With LDA, we obtain for Va_Sb^{×} (site 1 of 2) in a sheet of GeSb2Te4 (GST124) (28-atom cell, from the pure elements) (remark: doubtful: it includes the strain energy of another functional's geometry) a formation energy E_f of 1.00 eV.

Calculations on Va_Ta^{×} in TiTaCN [R3m, No. 160] (28-atom cell, from the pure elements) with r²SCAN yield a formation energy E_f of 2.62 eV.